DFT results

According to DFT-r2SCAN, H diffusion along the coincidence interface of Ru(0001) with Ti(0001) (near-coincidence match 16:13, rotated through 13.9°, Ti layer strained in plane by 2.2% and 2.2%) (remark: this method missed its lab check; an idealized interface; metastable, as the host can rebuild around the defect) has an excess energy of H on a substitutional site over the most favorable H configuration there of 2.13 eV.

At the DFT-PBEsol level, H diffusion in bulk Cu (remark: the same calculation in r2SCAN missed its lab check) shows an excess energy of H on a substitutional site over the most favorable H configuration there of 1.08 eV and an energy of the H interstitial relative to the lowest-energy H configuration there of 0.00 eV.

At the RPBE level, intergranular diffusion of hydrogen along the Σ5(310)[001] symmetrical tilt boundary of bcc tungsten (remark: the same calculation in r2SCAN missed its lab check) shows an excess energy of H on a substitutional site over the most favorable H configuration there of 2.02 eV and an energy of the H interstitial relative to the lowest-energy H configuration there of 0.00 eV.